DFT results

r2SCAN with spin–orbit coupling predicts that valence-band holes in Au₂Bi (Fd3̄m, #227) (remark: The undoped crystal's own electrons and holes change the coefficient by 10 μV/K or more up to 10²¹ per cm³ at 300 K, up to 10²¹ at 600 K and up to 10²¹ at 900 K, and the second set's often at heavier doping and lower temperature too. Those values, of which some even have their sign reversed, hang on the overlap, and on giving electrons and holes the same relaxation time. r2SCAN can close a real gap) has a highest power factor over relaxation time (300 K) of 0.018 ×10¹⁰ W/(m K² s) and a highest power factor over relaxation time (600 K) of 0.0040 ×10¹⁰ W/(m K² s).

r2SCAN+rVV10 and r2SCAN gives SeS₂ (P1, #1) (remark: signs depend on the cell's orientation) a piezoelectric stress coefficient (e31) of 0.00 C/m², a piezoelectric stress coefficient (e32) of 0.00 C/m², a piezoelectric stress coefficient (e33) of 0.00 C/m², a piezoelectric stress coefficient (e34) of 0.02 C/m², a piezoelectric stress coefficient (e35) of -0.02 C/m² and a piezoelectric stress coefficient (e36) of -0.02 C/m².

HSE06 with spin–orbit coupling gives holes in chalcopyrite CuAlSe2 (I-42d) a highest power factor over relaxation time (300 K) of 12 ×10¹⁰ W/(m K² s), a highest power factor over relaxation time (600 K) of 39 ×10¹⁰ W/(m K² s) and a highest power factor over relaxation time (900 K) of 63 ×10¹⁰ W/(m K² s).

r2SCAN gives TbInO3 (P63cm) an electronic permittivity of 4.10, an ionic permittivity of 8.49, a refractive index of 2.03, a birefringence of 0.028, a reflectance below the gap of 0.115 and an electronic polarisability of 8.57 Å³ per formula unit.

r2SCAN+U and HSE06 predicts that V₃W(PO₄)₆ (P1, #1) has a static dielectric constant of 14.

r2SCAN+U predicts that rutile MnF₂ (P4₂/mnm, #136) (temperature: 300 K) has a cubic forces at classical thermal displacements percent of harmonic of 23, a four phonon percent of heat carrying phonons scattering of 16 and a tunnelling percent of conductivity of 5.

HSE06 gives conduction electrons in CsNdS₂ (R3̄m, #166) a Seebeck coefficient at 300 K (doping 1e+18 per cm³) of -518 μV/K, a Seebeck coefficient at 300 K (doping 1e+19 per cm³) of -321 μV/K, a Seebeck coefficient at 300 K (doping 1e+20 per cm³) of -142 μV/K and a Seebeck coefficient at 300 K (doping 1e+21 per cm³) of -37 μV/K.

HSE06 predicts that Cs₂CoI₄ (Pnma, #62) has an electronic permittivity of 3.31, a refractive index of 1.82, a birefringence of 0.028, a reflectance below the gap of 0.085 and an electronic polarisability of 32.7 Å³ per formula unit.